Computed values

SnPbO2 (P21/m, #11), 4 + 4 superlattice | r2SCAN+D3(BJ) | mean Sn–neighbor distance (4 nearest neighbors): 2.211 angstrom | mean Pb–neighbor distance (4 nearest neighbors): 2.335 angstrom